We ran HSE06 on a defect pair of substitutional Li on the Al site and substitutional Mg on the Al site in w-AlN (charge 0, spin 3/2, about Cs symmetry, nucleus: N with 2 Al at 1.86 Å, 1 Li at 1.97 Å and 1 Mg at 2.08 Å, with the most spin) and found that its isotropic part of the nitrogen-14 hyperfine tensor is 6.19 MHz, its dipolar hyperfine coupling T of ¹⁴N (A∥ = A_iso + 2T) is 11.4 MHz, its CQ(¹⁴N) is 5.74 MHz, its η_EFG is 0.16, its spin-up minus spin-down electron count in the atom's Voronoi cell is 0.755 electrons and its s-orbital spin population in the atom's PAW sphere is 0.016 electrons.